DFT results

According to DFT-PBE, LaCu4Ni (Cmmm) has a computed bandgap energy of 0.00 eV.